According to PET-OMat-S (machine-learned potential), Ga2 Ge1 Mg1 N4 [I-4, no. 82] ((001)-plane biaxial strain: -0.75%) has a softest optical mode frequency at q = 0 (negative if unstable) of 196.0 cm^-1.
According to MACE-MPA-0 (machine-learned potential), O9 Pb3 Sn2 Zr1 [Cmm2, no. 35] has a softest optical mode frequency at q = 0 (negative if unstable) of -64.00 cm^-1.
According to rigid-ion Morse (force field), Mg1 O3 Si1 [C2/m, no. 12] has a softest optical mode frequency at q = 0 (negative if unstable) of -167.0 cm^-1.
At the SevenNet-l3i5 (machine-learned potential) level, In1 Ni1 Ti1 [Amm2, no. 38] shows a softest optical mode frequency at q = 0 (negative if unstable) of -60.10 cm^-1.
According to DFT-PBEsol, Ge3 S2 Se1 [P-3m1, no. 164] has a softest optical mode frequency at q = 0 (negative if unstable) of -85.87 cm^-1.
At the DFT-PBEsol level, Ge1 Si2 Sn1 [P-4m2, no. 115] ((001)-plane biaxial strain: +1%) shows a softest optical mode frequency at q = 0 (negative if unstable) of 70.94 cm^-1.
At the DFT-PBEsol level, CdHgSTe [P4/mmm] shows a softest optical mode frequency at q = 0 (negative if unstable) of -41.73 cm^-1.
According to PW91, WZ GaAs has a softest optical mode frequency at q = 0 (negative if unstable) of 55.11 cm^-1.
According to SevenNet-0 (machine-learned potential), C1 N1 Ti1 Zr1 [P4/mmm, no. 123] has a softest optical mode frequency at q = 0 (negative if unstable) of 165.2 cm^-1.
According to optB88-vdW, Mo1 S2 Te2 W1 [P-6m2, no. 187] has a softest optical mode frequency at q = 0 (negative if unstable) of 27.32 cm^-1.
At the DFT-PBE level, anatase TiO2 [I41/amd] shows a softest optical mode frequency at q = 0 (negative if unstable) of 118.2 cm^-1, an ε∞ (isotropic average) of 6.715, a polarization-averaged long-wavelength refractive index of 2.591 and an extraordinary minus ordinary refractive index of -0.106. In experiments on it, the electronic permittivity is 6.25 (anatase, at 600 nm), the refractive index is 2.554 (anatase, at 589 nm) and the size of the birefringence is 0.0732 (anatase, at 589 nm, 298 K).
At the DFT (LDA) level, SiGe [Ama2] (+4.5% shear strain between [001] and [010]) shows a softest optical mode frequency at q = 0 (negative if unstable) of 69.59 cm^-1.
At the DFT-PBE level, Al1 Cu2 Ga1 O4 [P-3m1, no. 164] ((0001)-plane biaxial strain: +1%) shows a softest optical mode frequency at q = 0 (negative if unstable) of 62.10 cm^-1.
At the DFT (LDA) level, hexagonal CsMgCl3 shows a softest optical mode frequency at q = 0 (negative if unstable) of 47.57 cm^-1.
At the PW91 level, Mg1 N2 Sn1 [R3m, no. 160] shows a softest optical mode frequency at q = 0 (negative if unstable) of 125.2 cm^-1.
At the DFT-PBE level, Hg1 Se1 Te1 Zn1 [P3m1, no. 156] (in the unit cell of CdHgSeTe) shows a softest optical mode frequency at q = 0 (negative if unstable) of 31.81 cm^-1.